Computed values

r2SCAN meta-GGA run on ZrSnSe4 (space group Cmmm) finished: lattice parameter a = 9.005 Å, b = 9.155 Å, c = 3.942 Å, density = 5.373 g cm⁻³, nearest-neighbor distance averaged over all atoms = 2.654 Å
DFT (PBE) run on Cr2Ti2ZrN5 (space group R3m), +1% uniaxial strain along [0001] finished: lattice parameter a = 3.053 Å, c = 36.49 Å, density = 6.106 g cm⁻³, nearest-neighbor distance averaged over all atoms = 2.120 Å, minimum first-shell distance around Cr = 2.087 Å, longest Cr–X distance (X = first-shell neighbor) = 2.108 Å
DFT (PBEsol) run on Ag5PS4I2 (space group Amm2), +2% biaxial strain in the (001) plane finished: lattice parameter a = 7.583 Å, b = 11.43 Å, c = 6.397 Å, density = 5.704 g cm⁻³, nearest-neighbor distance averaged over all atoms = 2.379 Å, minimum first-shell distance around I = 2.827 Å
DFT (PBE) run on SnSiC2 (space group P63mc) finished: lattice parameter a = 3.342 Å, c = 11.04 Å, density = 5.311 g cm⁻³, nearest-neighbor distance averaged over all atoms = 1.966 Å, minimum first-shell distance around Si = 1.868 Å, longest Si–X distance (X = first-shell neighbor) = 2.014 Å
PBE+D3(BJ) run on Ga3InSe2S2 (space group P3m1), -2.25% biaxial strain in the (0001) plane finished: lattice parameter a = 3.671 Å, c = 16.10 Å, density = 4.827 g cm⁻³, nearest-neighbor distance averaged over all atoms = 2.442 Å, minimum first-shell distance around Ga = 2.372 Å, longest Ga–X distance (X = first-shell neighbor) = 2.612 Å
DFT (PBEsol) run on CoNi3Si8 (space group C2/m), +1% uniaxial strain along [010] finished: lattice parameter a = 12.55 Å, b = 3.830 Å, c = 6.520 Å, density = 4.953 g cm⁻³, nearest-neighbor distance averaged over all atoms = 2.302 Å, minimum first-shell distance around Si = 2.288 Å
DFT (PBE) run on LiLaTi2O6 (space group I-42m), at 4.5 GPa finished: lattice parameter a = 5.373 Å, c = 7.764 Å, density = 5.003 g cm⁻³, nearest-neighbor distance averaged over all atoms = 2.042 Å, minimum first-shell distance around Li = 2.369 Å, longest Li–X distance (X = first-shell neighbor) = 2.686 Å
r²SCAN+D3(BJ) run on GaIn3Te2Se2 (space group P3m1), +1.6% biaxial strain in the (0001) plane finished: lattice parameter a = 4.169 Å, c = 17.05 Å, density = 5.351 g cm⁻³, nearest-neighbor distance averaged over all atoms = 2.697 Å, minimum first-shell distance around Te = 2.807 Å, longest Te–X distance (X = first-shell neighbor) = 2.810 Å